Computed values

| compound | space group | case | theory | remark | result |
|---|---|---|---|---|---|
| hcp Ru (213̄1) twin grain boundary with Mn solute atoms | - | Ru-site substitution, solute areal density 1.07 nm⁻² | LDA + Landauer transport | the same calculation in r2SCAN missed its lab check on pure metals' clean boundaries; what a magnetic solute adds depends strongly on the functional; may not be converged | specific resistance added to the clean boundary's 0.014 fΩ m²; specific resistance 0.774 fΩ m²; mean electron reflection probability 54.0 %; Landauer conductance per area 0.6980 ×10¹⁵ S/m² |
| clean monoclinic ZrO₂(1̄11) slab | - | surface O atom (bonded to 2 Zr, and to C of the adsorbate; 0.1 Å above the adsorbate-free surface's top heavy atom) beside intact adsorbed hexafluorobutadiene, surface coverage 0.75 nm⁻² | r²SCAN+rVV10 | at best metastable, as a reacted form is lower | shortest bond length O-Zr 2.21 Å; longest bond length O-Zr 2.28 Å; bond length O-C (to the adsorbate) 1.33 Å |
| In-Zn-O in the amorphous phase (In:Zn at. ratio 1:2) | - | Zn atom (neighbours O at 1.98, 1.99, 2.17 and 2.20 Å; H at 1.67 Å; nearest metal Zn at 2.92 Å; 1.67 Å from the defect) at interstitial H (charge -1; as H on metal; nearest metals Zn at 1.7 Å, Zn at 2.0 Å, In at 2.0 Å, In at 2.8 Å and Zn at 3.3 Å) | r²SCAN ΔSCF | not checked against measurements; a learned potential made the glass; it may ionize in a larger cell; usually not the lowest form at this charge; without the cell's charged background, about 0.2 eV higher per unit of positive charge | core-level Zn 2p binding-energy shift (relative to its element's mean in the defect-free film) -0.24 eV |
| a-In–Ga–Zn–O with cation ratio In:Ga:Zn = 1:3:6 | - | Zn atom (neighbours O at 1.81, 1.89 and 2.01 Å; nearest metal Zn at 2.70 Å; 2.38 Å from the defect) at an O vacancy (charge +2; the missing O was bonded to 4 Zn; nearest metals Zn at 2.4 Å, Zn at 2.8 Å, Zn at 3.0 Å, Zn at 3.1 Å and Ga at 3.6 Å) | LAK ΔSCF on r²SCAN geometries | not checked against measurements; a learned potential made the glass; includes a lasting rearrangement of the glass; without the cell's charged background, about 0.2 eV higher per unit of positive charge | core-level Zn 2p binding-energy shift (relative to its element's mean in the defect-free film) 1.34 eV |
| a-In–Ga–Zn–O with cation ratio In:Ga:Zn = 3:1:2 | - | O atom (of a hydroxyl; neighbours In at 2.08 Å (which has 6 O), In at 2.13 Å (6 O), Zn at 2.15 Å (5 O); H at 1.005 Å; 1.01 Å from the defect) at interstitial H (charge +1; as a hydroxyl; nearest metals In at 2.5 Å, Ga at 2.5 Å, In at 2.6 Å, In at 2.7 Å and Zn at 2.8 Å), 1 eV broadening, energies calibrated against the measured ZnO peak | LAK with a full core hole on r²SCAN geometries | not checked against measurements; a learned potential made the glass | peak cross-section of the O K-edge absorption (1st of 3 peaks) 0.59 Mb; peak cross-section of the O K-edge absorption (2nd of 3 peaks) 1.47 Mb; peak cross-section of the O K-edge absorption (3rd of 3 peaks) 0.80 Mb |
| Si-H bond of SiF₃-H broken by aqueous OH⁻ in the presence of N(CH₃)₄⁺ | - | with 3 extra water molecules treated explicitly, 1 mol L⁻¹ preassembled etchant, via an associative pathway | LC-ωPBE-D3(BJ)/SMD//B3LYP-D4 | this method missed its lab check; another path, with a much lower barrier, may be taken instead | Gibbs energy barrier at 25 °C (largest rise from the reactants or any minimum reached first) 98.8 kJ/mol; log10 of the Eyring rate per bond in s⁻¹ (25 °C, 1 mol/L of preassociated etchant) -4.5 |
| HfZrO₄ (HZO) | Pc | Al–Al defect pair (AlZr–AlZr), polar orthorhombic phase, alternating Hf/Zr (001) layers, charge state -1, S = 1/2, approximately C1 symmetry | PBEsol on HSE06 geometries | this charge is never the stable one | net spin on all the Al atoms -0.01 electrons; net spin on all the Hf atoms -0.01 electrons; net spin on all the O atoms 1.01 electrons; net spin on all the Zr atoms 0.00 electrons |
| O vacancy plus F close to the interface between amorphous Al₂O₃ and β-phase Ga₂O₃(2̄01) | - | within non-crystalline Al₂O₃, 1.4 Å from interface no. 1 | HSE06 | one site in one model; not checked against measurements | binding energy (positive if bound) relative to interstitial F 5.2 Å into the amorphous Al2O3 (Fermi level at the CBM of β-Ga2O3) 3.01 eV |